| compound | system | functional | remark | log10 of the upper limit to the high-pressure-limit rate constant (s⁻¹) at 200 °C | log10 of the upper limit to the high-pressure-limit rate constant (s⁻¹) at 300 °C | log10 of the upper limit to the high-pressure-limit rate constant (s⁻¹) at 400 °C |
|---|---|---|---|---|---|---|
| the gas-phase reaction MoCl2(OH)3 → MoCl(OH)3 + Cl | - | a collision-limit estimate on r²SCAN-D4//PBE0-D3(BJ) | not checked against measurements | -15.3 | -9.7 | -5.8 |
| gas-phase reaction SnCl4(NH3) → SnCl4 + NH3 | - | a collision-limit estimate on PBE0-D3(BJ) | not checked against measurements | 10.1 | 11.3 | 12.1 |
| gas-phase reaction WCl(OH)5 → W(OH)5 + Cl | - | a collision-limit estimate on PBE0-D3(BJ) | not checked against measurements | -13.9 | -8.6 | -4.8 |
| gas-phase reaction GeH2(NHMe2) → GeH2 + HNMe2 | - | a collision-limit estimate on ωB97M(2)//PBE0-D3(BJ) | not checked against measurements | 4.3 | 6.6 | 8.2 |
| gas-phase reaction HfCl3(O2CH) → HfCl3 + O2CH | - | a collision-limit estimate on PBE0-D3(BJ) | not checked against measurements | -37.6 | -27.7 | -20.8 |
| gas-phase reaction Ni(CO)3(NH3) → Ni(CO)2(NH3) + CO | - | a collision-limit estimate on PBE0-D3(BJ) | not checked against measurements | 6.4 | 8.5 | 9.9 |
| the gas-phase reaction HfCl3I → HfCl2I + Cl | - | a collision-limit estimate on CCSD(T)//PBE0-D3(BJ) | not checked against measurements | -38.0 | -28.4 | -21.6 |
| the gas-phase reaction [AlMe2Br]2 → 2 AlMe2Br | - | a collision-limit estimate on PBE0-D3(BJ) | not checked against measurements | 5.3 | 7.6 | 9.3 |
| gas-phase reaction IrCl(CO)2 → IrCl(CO) + CO | - | a collision-limit estimate on ωB97M-V//PBE0-D3(BJ) | not checked against measurements; unsure, as CCSD(T) disagrees; spin-orbit coupling is treated only roughly | -6.9 | -2.7 | 0.3 |
| gas-phase reaction Cr(iPr-amd)3 → Cr(iPr-amd)2 + iPr-amd | iPr-amd: N,N'-diisopropylacetamidinato | a collision-limit estimate on ωB97M-V//PBE0-D3(BJ) | not checked against measurements | -10.5 | -4.8 | -0.7 |
| gas-phase reaction Cu(hfac)(CNMe) → Cu(hfac) + CNMe | CNMe: methyl isocyanide, hfac: hexafluoroacetylacetonato | a collision-limit estimate on CCSD(T)//PBE0-D3(BJ) | not checked against measurements | -4.4 | -0.6 | 2.0 |
| gas-phase reaction TeCl(NH2) → TeCl + NH2 | - | a collision-limit estimate on r²SCAN-D4//PBE0-D3(BJ) | not checked against measurements; spin-orbit coupling is treated only roughly | -7.2 | -2.9 | 0.1 |